Simulation summary

| Formula | System | Theory | Remark | E_TS(covered) − E_TS(clean), both relative to the gas phase [eV] |
|---|---|---|---|---|
| the reaction (CH3)2NNH2* → N(CH3)2* + NH2* on Mo(110) precovered with 2.9 (CH3)3CN per nm² | 1.75 nm² cell | RPBE//rev-vdW-DF2 | the clean surface's cell may differ in width | 2.10 |